{"compound": "YNiAlGa", "space_group": "Cmc21", "method": "r²SCAN", "bulk modulus [GPa]": 98}
{"compound": "Cd₂SnGeP₂Bi₂", "space_group": "C2", "method": "PET-OMat-S (machine-learned potential)", "bulk modulus [GPa]": 41}